Simulation summary

Ba$_{2}$PbSn$_{3}$O$_{9}$ (No. 123) was studied in HSE06@PBE, where its computed band gap E$_{g}$ equals 2.7 eV.